Computed values

According to DFT (r2SCAN), dissolved Sb in WC [P-6m2] (rich limits set by the pure elements or spontaneous vacancies, ignoring other compounds) (remark: this method missed its lab check) has an equilibrium activation energy of diffusion by W vacancies, from its most stable site (W-rich) of 9.93 eV, an equilibrium activation energy of diffusion by C vacancies, from its most stable site (W-rich) of 8.19 eV, an equilibrium activation energy of diffusion by W vacancies, from its most stable site (C-rich) of 9.47 eV and an equilibrium activation energy of diffusion by C vacancies, from its most stable site (C-rich) of 9.58 eV.